First-principles data

We ran HSE06 on CaRu₂Ga₃ in P6/mmm and found that its N(E) within ~0.2 eV of EF is 0.458 states/eV per atom.

We ran HSE12+SOC on Zr₂PdN in R3̄m (lattice fixed to that of Ti₂PdN) and found that its N(E) within ~0.2 eV of EF is 0.363 states/eV per atom and its average Fermi velocity is 4.860 10⁵ m/s.

We ran MS2 on indium in Cmcm and found that its N(E) within ~0.2 eV of EF is 0.464 states/eV per atom.

When V₅Al in Cmmm is calculated with r2SCAN, the N(E) within ~0.2 eV of EF is 0.891 states/eV per atom.

When Nb₃Ru₂Cu in P4/mmm is calculated with TPSS, the N(E) within ~0.2 eV of EF is 0.971 states/eV per atom.

When B2 RhIn ((001) biaxial strain, ε = -1%) is calculated with PBEsol, the N(E) within ~0.2 eV of EF is 0.462 states/eV per atom, the average Fermi velocity is 4.926 10⁵ m/s, the total energy per atom referenced to zero strain is -1.996 meV per atom and the mean biaxial stress (tension positive) is 1.049 GPa.

When Ti₂VNi in P4/mmm is calculated with mBEEF, the N(E) within ~0.2 eV of EF is 1.096 states/eV per atom and the average Fermi velocity is 3.136 10⁵ m/s.

When MgYCu4 in F-43m (on the lattice of MgYCo4) is calculated with PBEsol, the N(E) within ~0.2 eV of EF is 0.467 states/eV per atom.

When Ir3Au in R-3m (-1% biaxial strain in the (0001) plane) is calculated with r2SCAN+SOC, the N(E) within ~0.2 eV of EF is 0.892 states/eV per atom and the average Fermi velocity is 4.881 10⁵ m/s.

When ScLaAl₂Si₂ in P3̄m1 is calculated with r2SCAN, the N(E) within ~0.2 eV of EF is 0.301 states/eV per atom, the isotropically averaged Drude plasma energy is 2.945 eV, the ωp ∥ c is 2.482 eV, the directionally averaged resistivity–mean free path product is 28.67 10⁻¹⁶ Ω m², the resistivity–mean free path product in the basal plane is 25.30 10⁻¹⁶ Ω m² and the bulk resistivity × MFP, c direction is 39.07 10⁻¹⁶ Ω m².

When LiSrZnF6 in P312 (+1.5% biaxial strain in the (0001) plane) is calculated with MN15-L, the N(E) within ~0.2 eV of EF is 1.025 states/eV per atom.

We ran HSE06 on Ba₂SrInC in P4/mmm and found that its N(E) within ~0.2 eV of EF is 1.363 states/eV per atom.

When hexagonal molybdenum phosphide is calculated with WC, the N(E) within ~0.2 eV of EF is 0.407 states/eV per atom and the average Fermi velocity is 6.022 10⁵ m/s.

When vanadium disulfide in R3̄m ((0001) biaxial strain, ε = +1.6%) is calculated with r2SCAN+rVV10, the N(E) within ~0.2 eV of EF is 0.332 states/eV per atom, the average Fermi velocity is 2.131 10⁵ m/s, the spin polarization near EF is 34.41 % and the largest local spin magnetic moment μ_spin is 1.067 μ_B.

We ran PBEsol+SOC on TiTaCo₂Ge₂ in P4mm and found that its N(E) within ~0.2 eV of EF is 0.567 states/eV per atom.

We ran PBEsol on BaIrNiCu in R3m (+1.6% biaxial strain parallel to (0001), zero out-of-plane strain) and found that its N(E) within ~0.2 eV of EF is 0.804 states/eV per atom, its average Fermi velocity is 2.135 10⁵ m/s, its total energy per atom referenced to zero strain is 9.932 meV per atom and its mean biaxial stress (tension positive) is 4.694 GPa.

When TaPd in P4/nmm (+3% biaxial strain parallel to (001), zero out-of-plane strain) is calculated with PBEsol, the N(E) within ~0.2 eV of EF is 0.582 states/eV per atom, the average Fermi velocity is 4.257 10⁵ m/s, the total energy per atom referenced to zero strain is 42.85 meV per atom and the mean biaxial stress (tension positive) is 13.15 GPa.

When MoPtS₂Te₂ in P3m1 is calculated with LDA, the N(E) within ~0.2 eV of EF is 0.902 states/eV per atom, the spin polarization near EF is 7.72 % and the largest local spin magnetic moment μ_spin is 0.395 μ_B.

We ran WC on TaNbMo in Imma and found that its N(E) within ~0.2 eV of EF is 0.476 states/eV per atom.

We ran PBEsol on ZrTa2C in P63/mmc and found that its N(E) within ~0.2 eV of EF is 1.018 states/eV per atom.

We ran r2SCAN-L on Nb₅Mo in P4/mmm and found that its N(E) within ~0.2 eV of EF is 1.224 states/eV per atom.

When HfPt₂Se₆ in P3̄m1 (at 8 gigapascals) is calculated with WC, the N(E) within ~0.2 eV of EF is 0.155 states/eV per atom.

We ran MS-PBEl on tungsten mononitride in Cm and found that its N(E) within ~0.2 eV of EF is 0.122 states/eV per atom.

When Cu₂HfP₂ in P3̄m1 (at 2 gigapascals) is calculated with PBEsol, the N(E) within ~0.2 eV of EF is 0.129 states/eV per atom.

We ran HISS on TiW₂Mo₂C₅ in P3m1 and found that its N(E) within ~0.2 eV of EF is 0.218 states/eV per atom, its spin polarization near EF is 32.02 % and its largest local spin magnetic moment μ_spin is 0.345 μ_B.

We ran PBEsol on Ni₅Al₃ in Cmmm (+2% biaxial strain parallel to (100), zero out-of-plane strain) and found that its N(E) within ~0.2 eV of EF is 0.523 states/eV per atom, its total energy per atom referenced to zero strain is 10.88 meV per atom and its mean biaxial stress (tension positive) is 7.162 GPa.

We ran HSE06 on YZrCu2 in Amm2 and found that its N(E) within ~0.2 eV of EF is 0.835 states/eV per atom and its average Fermi velocity is 2.326 10⁵ m/s.

We ran r2SCAN on Ga₅PBi₃Sb in Imm2 and found that its N(E) within ~0.2 eV of EF is 0.051 states/eV per atom.

We ran HSEsol on ordered Cd₀.₅Hg₀.₅Se in P4/mmm and found that its N(E) within ~0.2 eV of EF is 0.245 states/eV per atom and its average Fermi velocity is 5.791 10⁵ m/s.

We ran r2SCAN on In₄Co in I4/m (lattice fixed to that of Mg₄Co) and found that its N(E) within ~0.2 eV of EF is 0.658 states/eV per atom.

We ran HSE06 on VPtGa in P-62m and found that its N(E) within ~0.2 eV of EF is 0.337 states/eV per atom, its spin polarization near EF is 31.38 % and its largest local spin magnetic moment μ_spin is 2.040 μ_B.

We ran PBEsol on AgAuSe2 in C2/m (on the lattice of AgAuS2) and found that its N(E) within ~0.2 eV of EF is 0.220 states/eV per atom and its average Fermi velocity is 5.009 10⁵ m/s.